Formula & Space group & System & Functional & Remark & Conduction band minimum below the vacuum level [eV] \\
\hline
ordered In$_{0.5}$Ga$_{0.5}$S & R3m & nanosheet, 2-layer & PBE+D3(BJ) & doubtful & 4.91 \\